Computed values

monoclinic Sc4Sb2AsTe [P2/m, #10], titanium substituting for scandium (next to 2 As, 3 Sb and 1 Te), 1 of 16 replaced; DFT-PBEsol; energy of substitution 1.46 eV